HSE06 + transition-state theory with r2SCAN prefactors gives oxygen vacancy in 1:2:1 amorphous In-Ga-Zn oxide (In:Ga:Zn cation ratio) (N = 171 atoms, sample 8) (remark: a learned potential made the glass; not checked against measurements; corrected for the glass's own relaxation) a log10 D (cm²/s) at 100 °C, q = +2 of -20.1, a log10 D (cm²/s) at 200 °C, q = +2 of -16.2, a log10 D (cm²/s) at 300 °C, q = +2 of -13.6 and a log10 D (cm²/s) at 400 °C, q = +2 of -11.8.

HISS + transition-state theory with r2SCAN prefactors gives oxygen vacancy in 3:2:1 amorphous In-Ga-Zn oxide (In:Ga:Zn cation ratio) (sample-averaged) (remark: a learned potential made the glass; not checked against measurements) a common logarithm of the defect's effective diffusion coefficient in cm² s⁻¹, 100 °C, E_F = E_C, trapping at charge 0 included of -25.2.

HISS + transition-state theory with r2SCAN prefactors gives H_i defect in amorphous In-Ga-Zn oxide, cation ratio In:Ga:Zn = 5:1:3 (N = 168 atoms, sample 2) (remark: a learned potential made the glass; the activation energy is too high, to judge by measurements) a log10 D (cm²/s) at 100 °C, q = +1 of -21.7 and a log10 D (cm²/s) at 200 °C, q = +1 of -17.4.

HSE06 (relaxed in HSE06) + transition-state theory with r2SCAN prefactors predicts that H_i in low-density a-InGaZnO4 (ρ = 5.24 g/cm³) (sample-averaged) (remark: a learned potential made the glass; the activation energy is too high, to judge by measurements) has a log10 D (cm²/s) at 100 °C, q = +1 of -17.6, a log10 D (cm²/s) at 200 °C, q = +1 of -14.3, a log10 D (cm²/s) at 300 °C, q = +1 of -12.2 and a log10 D (cm²/s) at 400 °C, q = +1 of -10.7.

HSE06 (relaxed in HSE06) + transition-state theory with r2SCAN prefactors predicts that H_i defect in amorphous In-Sn-Zn oxide, cation ratio In:Sn:Zn = 4:1:1 (N = 150 atoms, sample 2) (remark: a learned potential made the glass; the activation energy is too high, to judge by measurements on In-Ga-Zn oxides) has a log10 D (cm²/s) at 100 °C, q = +1 of -16.7, a log10 D (cm²/s) at 200 °C, q = +1 of -13.4, a log10 D (cm²/s) at 300 °C, q = +1 of -11.3 and a log10 D (cm²/s) at 400 °C, q = +1 of -9.9.

HSE06 + transition-state theory with r2SCAN prefactors gives interstitial hydrogen in amorphous indium zinc oxide (In:Zn = 1:2) (sample-averaged) (remark: a learned potential made the glass; the activation energy is too high, to judge by measurements) a log10 D (cm²/s) at 100 °C, q = +1 of -17.0, a log10 D (cm²/s) at 200 °C, q = +1 of -13.7, a log10 D (cm²/s) at 300 °C, q = +1 of -11.5 and a log10 D (cm²/s) at 400 °C, q = +1 of -10.0.